- TaO2(100) on c-BN(111)B, coincidence cell 2: r2SCAN+rVV10 (remark: this method failed a lab check: work of separation) separation work 1.91 J m-2
- CuInS2(110) on AlAs(110): r2SCAN+rVV10 separation work 1.64 J m-2, shortest interfacial contact distance 2.30 Å, interface dipole potential -0.0136 eV
- Sb2AsS2(20-1) on Hg2GeSe4(001): r2SCAN+rVV10 separation work 0.393 J m-2, shortest interfacial contact distance 2.75 Å, interface dipole potential -0.591 eV
- PtSi(100) on BeS(111)A, coincidence cell 2: r2SCAN+rVV10 (remark: this method failed a lab check: work of separation) separation work 1.43 J m-2
- Cu(111) on Pt2Si3(0001): r2SCAN+rVV10 separation work 2.71 J m-2, shortest interfacial contact distance 2.23 Å, ΔΦ (film relative to the substrate) 0.517 eV
- Au2O3(010) on Si(110): r2SCAN+rVV10 separation work 4.40 J m-2, shortest interfacial contact distance 1.69 Å, interface dipole potential 0.830 eV
- HfB2(11-20) on Ni(100), coincidence cell 3: r2SCAN+rVV10 separation work 4.86 J m-2, shortest interfacial contact distance 2.04 Å, ΔΦ (film relative to the substrate) -0.808 eV
- AlInP2(100) [zincblende (110)] on InP(110): r2SCAN+rVV10 separation work 1.94 J m-2, shortest interfacial contact distance 2.38 Å, interface dipole potential 0.147 eV
- RbTmS2(0001) on MgI2(0001): r2SCAN+rVV10 separation work 0.150 J m-2, shortest interfacial contact distance 3.88 Å, interface dipole potential -0.474 eV
- PbBr2(001) on tetragonal BaTiO3(100), coincidence cell 2: r2SCAN+rVV10 separation work 0.639 J m-2, shortest interfacial contact distance 2.47 Å, interface dipole potential 0.212 eV
- SrIn2P2(10-12) on tetragonal BaTiO3(100), coincidence cell 2: r2SCAN+rVV10 separation work 1.33 J m-2, shortest interfacial contact distance 1.73 Å, interface dipole potential 0.166 eV
- Zr-terminated CaZrO3(010) (orthorhombic perovskite type)/Ag(001) interface: r2SCAN+rVV10 (remark: this method failed a lab check: a work of adhesion's change between two substrates) ideal work of separation (W_sep) 0.900 J m-2, interfacial work of adhesion (bounded above by 2γ of the metal) 0.900 J m-2, wetting angle 108 deg
- YPtSb(110) on La2TiO5(100): r2SCAN+rVV10 separation work 1.37 J m-2, shortest interfacial contact distance 2.11 Å, interface dipole potential 0.619 eV
- Li2O(111) on BAs(111)A, coincidence cell 2: r2SCAN+rVV10 separation work 1.72 J m-2, shortest interfacial contact distance 1.56 Å, interface dipole potential -4.08 eV
- MgI2(0001) on Sr3V2O8(0001): r2SCAN+rVV10 separation work 0.239 J m-2, shortest interfacial contact distance 3.46 Å, interface dipole potential 0.146 eV
- Co2MnGa(100) on LaSF(001): r2SCAN+rVV10 (remark: this method failed a lab check: work of separation) separation work 2.57 J m-2
- CaWO4(001) on BaTiF6(10-10): r2SCAN+rVV10 separation work 0.487 J m-2, shortest interfacial contact distance 2.35 Å, interface dipole potential 0.193 eV
- W5Si3(101) on CdP2(010), coincidence cell 2: r2SCAN+rVV10 (remark: this method failed a lab check: work of separation) separation work 2.19 J m-2
- Pnma K2SO4(100) on Fd-3m Si(110), fit 3: r2SCAN+rVV10 separation work 0.207 J m-2, shortest interfacial contact distance 3.26 Å, interface dipole potential -0.725 eV
- TiGa3(112) on SmRh(110): r2SCAN+rVV10 separation work 2.54 J m-2, shortest interfacial contact distance 2.52 Å, ΔΦ (film relative to the substrate) 0.783 eV
- P63/mmc NiSb(10-10) on R-3c LaCuO3(01-12): r2SCAN+rVV10 separation work 2.44 J m-2, shortest interfacial contact distance 1.99 Å, ΔΦ (film relative to the substrate) -1.62 eV
- SmRh(110) on YGa2(10-11): r2SCAN+rVV10 separation work 2.27 J m-2, shortest interfacial contact distance 2.58 Å, ΔΦ (film relative to the substrate) -0.657 eV
- Fd-3m LaMg2(111) on I-42d ZnCN2(110): r2SCAN+rVV10 (remark: this method failed a lab check: work of separation) separation work 1.35 J m-2
- SrO(100) on GeS(001): r2SCAN+rVV10 separation work 0.272 J m-2, shortest interfacial contact distance 2.93 Å, interface dipole potential -0.798 eV